Computed values

tetragonal InLa5Se8 [I-4]; r2SCAN+rVV10; electron mass (in the ab plane) 0.85 m_e; electron mass (along c) 1.1 m_e
Rb2NaNpSe4 [P2/m]; r2SCAN+rVV10; electron mass (along b) 1.8 m_e; electron mass (at 8° from c) 37 m_e